Simulation summary

With MACE-MPA-0 (machine-learned potential), we obtain for ScInO3 [R3c] a bulk modulus of 162 GPa.
With DFT (PBEsol), we obtain for an ultrathin sheet of InGaSeTe (in-plane strain: +1.2%, biaxial) a hole mass (harmonic mean over directions) of 0.197 m_e, an energy relative to the unstrained cell of 2.005 meV/atom and a mean in-plane stress, positive in tension of 0.783 N/m.